formula, symmetry, case, functional, remark, result
tantalum nitride (Ta3N5), "Cmcm, orthorhombic", W_i, r2SCAN, -, Bader charge of the W atom (defect charge +6) 2.57 e; Bader charge of the W atom (defect charge +3) 1.84 e; Bader charge of the W atom (defect charge +2) 1.66 e
t-Te, -, W_i, r2SCAN+rVV10, this charge state isn't settled, Bader charge of the W atom (defect charge +2) 0.77 e; Bader charge of the W atom (defect charge 0) 0.69 e
1T-HfS2, "P-3m1, trigonal", W_Hf, r2SCAN+rVV10, -, Bader charge of the W atom (defect charge +2) 1.99 e; Bader charge of the W atom (defect charge +1) 1.88 e; Bader charge of the W atom (defect charge 0) 1.73 e; Bader charge of the W atom (defect charge -1) 1.54 e
zinc indium gallium oxide (ZnInGaO4), "R3m, rhombohedral", W_Zn, r2SCAN, -, Bader charge of the W atom (defect charge +4) 3.02 e; Bader charge of the W atom (defect charge +3) 2.70 e
ferroelectric LiNbO3, -, W_Nb, r2SCAN, this charge state isn't settled, Bader charge of the W atom (defect charge -1) 2.87 e
3R-MoS2, -, W_Mo, r2SCAN+rVV10, -, Bader charge of the W atom (defect charge 0) 1.49 e
cubic AlSb, -, W_Al, r2SCAN+rVV10, -, Bader charge of the W atom (defect charge +1) 0.60 e; Bader charge of the W atom (defect charge 0) 0.51 e
hafnium oxide (HfO2), "Pca2_1, orthorhombic", W_Hf, r2SCAN, -, Bader charge of the W atom (defect charge +2) 3.15 e; Bader charge of the W atom (defect charge +1) 2.83 e; Bader charge of the W atom (defect charge 0) 2.45 e; Bader charge of the W atom (defect charge -1) 2.02 e; Bader charge of the W atom (defect charge -2) 1.64 e; Bader charge of the W atom (defect charge -3) 1.24 e
zinc-blende InSb, "F-43m, cubic", W_In, r2SCAN+rVV10, -, Bader charge of the W atom (defect charge +1) 0.59 e
cubic SrTiO3, Pm-3m, interstitial W, r2SCAN, -, Bader charge of the W atom (defect charge +6) 2.93 e; Bader charge of the W atom (defect charge +5) 2.64 e; Bader charge of the W atom (defect charge +4) 2.24 e; Bader charge of the W atom (defect charge 0) 1.04 e
zinc-blende ZnSe, "F-43m, cubic", W_Zn, r2SCAN, -, Bader charge of the W atom (defect charge +2) 1.38 e
α-Al2O3, -, W_i, r2SCAN, the guest may have taken a host atom's site, Bader charge of the W atom (defect charge +5) 2.85 e; Bader charge of the W atom (defect charge +4) 2.43 e; Bader charge of the W atom (defect charge +3) 1.96 e
α-SnO, P4/nmm, W on Sn's site, r2SCAN+rVV10, -, Bader charge of the W atom (defect charge +2) 2.05 e
calcium fluoride (CaF2), "Fm-3m, cubic", W_i, r2SCAN, the guest may have taken a host atom's site, Bader charge of the W atom (defect charge +5) 3.13 e
cubic InAs, "F-43m, cubic", W_i, r2SCAN+rVV10, this charge state isn't settled, Bader charge of the W atom (defect charge +3) 0.71 e
hexagonal BN, -, W_i, r2SCAN+rVV10, -, Bader charge of the W atom (defect charge +3) 1.76 e; Bader charge of the W atom (defect charge +2) 1.43 e; Bader charge of the W atom (defect charge +1) 1.13 e; Bader charge of the W atom (defect charge 0) 0.74 e
ordered In0.125Al0.875N, "Cm, monoclinic", "W_In, an ordered alloy", r2SCAN, -, Bader charge of the W atom (defect charge +3) 2.55 e; Bader charge of the W atom (defect charge +2) 2.25 e; Bader charge of the W atom (defect charge +1) 1.92 e; Bader charge of the W atom (defect charge 0) 1.48 e; Bader charge of the W atom (defect charge -1) 1.09 e
diamond-cubic Ge, -, W_i, r2SCAN, -, Bader charge of the W atom (defect charge +1) 0.44 e; Bader charge of the W atom (defect charge 0) 0.43 e